Simulation summary

r2SCAN meta-GGA gives KPbInF$_{6}$ (Imma, no. 74) an electron band mass of 1.10 m_e.